r²SCAN run on Ni2LaAs2 in #129 finished: density ρ = 7.93 g/cc, ΔE vs. competing phases = 10 meV/atom, cohesive energy Ec = 4.71 eV/atom, density of states at the Fermi energy = 0.38 per eV per atom